Computed values

r2SCAN meta-GGA predicts that a Zn atom (bonded to 4 O; 3.84 Å from the defect) at an O vacancy with one H 2.1 Å away (charge -1; as H on metal; the missing O was bonded to 1 Ga and 2 Zn; the metals nearest to the vacant site are Ga at 1.4 Å, Zn at 1.7 Å, Zn at 1.7 Å, Zn at 2.9 Å and Ga at 3.2 Å) in amorphous Ga-Zn-O with Ga:Zn = 1:5 (remark: not checked against measurements; a learned potential made the glass; metals trap two of the electrons, and in HSE06 such forms are almost never as stable as charge +1; without the cell's charged background, about 0.2 eV higher per unit of positive charge; with the core hole its sign may differ) has a Zn 1s XPS binding energy shift (initial-state approximation) referenced to the mean of all Zn sites in the defect-free film of -0.34 eV and a change in the atom's initial-state Zn 1s binding energy on introducing the defect of -0.01 eV. r2SCAN meta-GGA predicts that a Zn atom (bonded to 4 O; 3.93 Å from the defect) at an O vacancy holding one H (charge +1; as H on metal; the missing O was bonded to 1 Ga and 2 Zn; nearest metals Zn at 1.8 Å, Ga at 1.8 Å, Ga at 2.8 Å, Zn at 2.9 Å and Zn at 3.4 Å) in amorphous oxide with a metal composition of In:Ga:Zn = 1:3:6 (remark: not checked against measurements; a learned potential made the glass; without the cell's charged background, about 0.2 eV higher per unit of positive charge; with the core hole its sign may differ) has a Zn 1s XPS binding energy shift (initial-state approximation) referenced to the mean of all Zn sites in the defect-free film of 0.28 eV and a change in the atom's initial-state Zn 1s binding energy on introducing the defect of 0.06 eV. r2SCAN meta-GGA gives a Zn atom (bonded to 3 O and 1 H; to 4 O without the defect; 1.68 Å from the defect) at an O vacancy holding one H (charge -1; as H on metal; the missing O was bonded to 1 In and 3 Zn; nearest metals In at 1.7 Å, Zn at 1.9 Å, Zn at 2.0 Å, Zn at 2.2 Å and Zn at 3.1 Å) in amorphous In-Zn-O with In:Zn = 1:3 (remark: not checked against measurements; a learned potential made the glass; it may ionize in a larger cell; metals trap two of the electrons, and in HSE06 such forms are almost never as stable as charge +1; without the cell's charged background, about 0.2 eV higher per unit of positive charge; with the core hole its sign may differ) a Zn 1s XPS binding energy shift (initial-state approximation) referenced to the mean of all Zn sites in the defect-free film of 0.25 eV and a change in the atom's initial-state Zn 1s binding energy on introducing the defect of -0.28 eV. r2SCAN meta-GGA gives a Zn atom (bonded to 4 O; 2.86 Å from the defect) at an O vacancy (charge +2; the missing O was bonded to 3 In; nearest metals In at 2.3 Å, In at 2.7 Å, In at 2.8 Å, Zn at 2.9 Å and Zn at 3.0 Å) in amorphous In-Zn-O with In:Zn = 2:1 (remark: not checked against measurements; a learned potential made the glass; includes a lasting rearrangement of the glass; without the cell's charged background, about 0.2 eV higher per unit of positive charge; with the core hole its sign may differ) a Zn 1s XPS binding energy shift (initial-state approximation) referenced to the mean of all Zn sites in the defect-free film of 0.09 eV and a change in the atom's initial-state Zn 1s binding energy on introducing the defect of 0.56 eV. r2SCAN meta-GGA gives a Zn atom (bonded to 4 O; 1.73 Å from the defect) at an O vacancy (charge +2; the missing O was bonded to 1 In and 3 Zn; nearest metals Zn at 1.7 Å, Zn at 1.9 Å, Zn at 2.5 Å, In at 2.7 Å and Zn at 3.3 Å) in amorphous In-Zn-O with In:Zn = 1:5 (remark: not checked against measurements; a learned potential made the glass; includes a lasting rearrangement of the glass; without the cell's charged background, about 0.2 eV higher per unit of positive charge; with the core hole its sign may differ) a Zn 1s XPS binding energy shift (initial-state approximation) referenced to the mean of all Zn sites in the defect-free film of -0.02 eV and a change in the atom's initial-state Zn 1s binding energy on introducing the defect of 0.22 eV.